{"formula": "wurtzite beryllium oxide", "sg": "P6_3mc, no. 186", "case": "-0.5% biaxial strain in the (0001) plane", "xc": "Tersoff (force field)", "energy difference ΔE with respect to the unstrained lattice [meV/atom]": 0.639, "average in-plane stress (σ_xx + σ_yy)/2 (tensile > 0) [GPa]": -2.785}
{"formula": "antifluorite sodium sulfide", "sg": "Fm-3m, no. 225", "case": "+1% biaxial strain in the (001) plane", "xc": "PET-OMAD-S (machine-learned potential)", "energy difference ΔE with respect to the unstrained lattice [meV/atom]": 0.793, "average in-plane stress (σ_xx + σ_yy)/2 (tensile > 0) [GPa]": 0.544}
{"formula": "SnSi3", "sg": "P-4m2", "case": "+1.5% biaxial strain in the (001) plane, other dimensions held", "xc": "optB88-vdW", "energy difference ΔE with respect to the unstrained lattice [meV/atom]": 5.238, "average in-plane stress (σ_xx + σ_yy)/2 (tensile > 0) [GPa]": 2.169}
{"formula": "rhombohedral Ba2N (dibarium nitride)", "sg": "R-3m, no. 166", "case": "+6.75% shear strain between [11-20] and [0001]", "xc": "PET-MAD-S 1.6 (machine-learned potential)", "energy difference ΔE with respect to the unstrained lattice [meV/atom]": 1.542, "shear stress [GPa]": 0.215}
{"formula": "wurtzite gallium nitride", "case": "-3% uniaxial strain along [0001], other dimensions held", "xc": "GFN1-xTB (tight binding)", "energy difference ΔE with respect to the unstrained lattice [meV/atom]": 7.694, "uniaxial normal stress (compression negative) [GPa]": -6.473}
{"formula": "trigonal ordered Ge0.25Si0.75", "sg": "P3m1, no. 156", "case": "-0.5% uniaxial strain along [0001]", "xc": "Tersoff (force field)", "energy difference ΔE with respect to the unstrained lattice [meV/atom]": 0.268, "uniaxial normal stress (compression negative) [GPa]": -0.831}
{"formula": "cassiterite (tin dioxide)", "case": "-3% biaxial strain in the (001) plane", "xc": "DFT (PBEsol)", "energy difference ΔE with respect to the unstrained lattice [meV/atom]": 21.69, "average in-plane stress (σ_xx + σ_yy)/2 (tensile > 0) [GPa]": -9.430}
{"formula": "wurtzite silicon carbide", "case": "+1% biaxial strain in the (10-10) plane, other dimensions held", "xc": "GFN1-xTB (tight binding)", "energy difference ΔE with respect to the unstrained lattice [meV/atom]": 3.513, "average in-plane stress (σ_xx + σ_yy)/2 (tensile > 0) [GPa]": 4.904}